Computed values

hydrogen-passivated Si(100)-2×1 surface with one hydrogen atom on each dimer atom, etch step (*Si)2(*SiH)CF + HF(g) → (*Si)(*SiH)CHF + *SiF (HF breaking the C-Si back bond; C in place of the reacting Si atom), in-plane cell area of 1.18 nm²; r2SCAN+rVV10 (remark: this method missed its lab check on barriers); activation barrier relative to the adsorbed reactants 1.72 eV; barrier height relative to the separated reactants 1.30 eV; E_a,rev 2.27 eV
model SiOCH: methylated a-SiO2, 2.8 Si-CH3 nm⁻², 1.4 OH nm⁻², reaction AsH3 → AsH2* + H* (with the H going to the surface's O, opening one of the surface's Si-O bonds), supercell area of 1.45 nm²; optB88-vdW//r2SCAN+rVV10 (remark: r2SCAN+rVV10 missed its lab check on barriers; a lower path may exist; one patch of a glass that a learned potential made; the slab may have a lower form); activation energy from the adsorbed state 2.71 eV; TS energy relative to separated reactants 2.25 eV